{"compound": "ordered InSb0.25As0.75", "space_group": "Pmn2_1, no. 31", "system": "(010) surface plane", "method": "r²SCAN+rVV10", "ionization energy [eV]": 4.92}
{"compound": "ThCu2Cs2S4", "space_group": "Pbam, no. 55", "system": "(110) surface plane", "method": "r²SCAN", "ionization energy [eV]": 3.51}
{"compound": "TaBiO4", "space_group": "Pnna, no. 52", "system": "(010) surface plane", "method": "r²SCAN", "ionization energy [eV]": 5.60}
{"compound": "Zn5O4F2", "space_group": "Cm, no. 8", "system": "(010) surface plane", "method": "r²SCAN", "ionization energy [eV]": 6.03}